Simulation summary

| Formula | Space group | Case | Theory | Remark | Result | expt. |
|---|---|---|---|---|---|---|
| Ag2In | R3m | (11-20) surface, 6.1 Å film | MACE-MPA-0 (machine-learned potential) | - | surface energy 0.5 J m⁻² | - |
| CoAuSi2 | Pmn2_1 | (100) surface plane, slab thickness = 7.0 Å | DFT (PBE) | - | surface energy 1.3 J m⁻² | - |
| BiSb3SeTe5 | - | neutral tellurium vacancy defect (Vac_Te) (site 2 of 5) in a sheet, cell size N_atoms = 20 | DFT (PBEsol) | doubtful | electron affinity χ 4.4 eV | - |
| Pt2SSe3 | Pm | - | r²SCAN+D3(BJ) | - | calculated band gap 0.0 eV | - |
| Co6Pd | C2/m | - | LDA (VWN) | - | density of states N(E) averaged over approximately EF ± 0.2 eV 1.153 states/eV per atom; spin polarisation in the vicinity of the Fermi level -72.97 %; max. atomic spin moment ms 1.748 μB | - |
| ordered Hf0.25Zr0.75O2 | Pmm2 | bismuth incorporated on the zirconium sublattice (Bi_Zr) (site 2 of 2), 1-in-6 replacement | DFT (PBE) | - | total spin moment per cell 0.996 μB; max. atomic spin moment ms 0.175 μB | - |
| diamond cubic Si | Fd-3m | - | DFT (r2SCAN) | - | calculated largest Eg near the Fermi energy 0.720 eV; calculated energy gap between occupied and unoccupied states 0.720 eV | band gap 1.09 eV (cubic, 300 K) |
| FeCoAs2 | Pmn21 | (010) surface, 10.4 Å film | DFT (PBE) | doubtful: it includes the strain energy of another functional's geometry | surface energy 2.1 J m⁻² | - |
| ilmenite-type MgSnO3 | R-3 | (11-20) surface, 7.9 Å film | PBE+D3 | - | electron affinity χ 5.4 eV | - |
| Ge2SiN4 | Cc | neutral antisite silicon on the germanium sublattice (Si_Ge) (site 2 of 2), 28 atoms per supercell, pure elements as reference | DFT (PBEsol) | - | formation energy -2.2 eV | - |
| ordered Ge0.5Si2.5N4 | Pm | carbon incorporated on the nitrogen sublattice (C_N) (site 7 of 8), 6.25% C-doped | DFT (PBEsol) | - | total spin moment per cell 0.999 μB; max. atomic spin moment ms 0.341 μB | - |
| ScCdAlO4 | R3m | neutral Cd vacancy, 28-atom cell | hybrid DFT (HSE06) | - | calculated largest Eg near the Fermi energy 2.709 eV; calculated energy gap between occupied and unoccupied states 0.659 eV; total spin moment per cell 2 μB; max. atomic spin moment ms 0.493 μB | - |